Simulation summary

[r2SCAN+rVV10] a-SiO₂ (4.1 OH/nm²), reaction EtOH → OEt* + H* (by O-H scission, opening one of the surface's Si-O bonds; EtOH = ethanol), supercell area of 1.45 nm² (remark: one patch of a glass that a learned potential made; the slab has a lower form): Bader atomic charge of the Si atom taking part in the reaction, at the transition state = 3.35 e, Bader atomic charge of the H atom taking part in the reaction, at the transition state = 0.66 e
[r2SCAN+rVV10] amorphous Si3N4 with 4.3 NH2 and 4.3 NH per nm², reaction [C5H7O2]* + Hf(MeCp)2Me(OMe) → Me* + [C5H7O2]Hf(MeCp)2(OMe) (Hf(MeCp)2Me(OMe) = methoxo(methyl)bis(methylcyclopentadienyl)hafnium) at a full inhibitor layer of acetylacetone (enol) (bound by Hacac + NH2* → C5H7O2* + NH3; 3.4 per nm²), less one molecule per cell,, 1.16 nm² cell (remark: an unconfirmed saddle; one patch of a glass that a learned potential made; the slab has a lower form): Bader atomic charge of the Si atom taking part in the reaction, at the transition state = 3.06 e, Bader atomic charge of the O atom taking part in the reaction, at the transition state = -1.39 e, Bader atomic charge of the Hf atom taking part in the reaction, at the transition state = 2.37 e, Bader atomic charge of the C atom taking part in the reaction, at the transition state = -0.46 e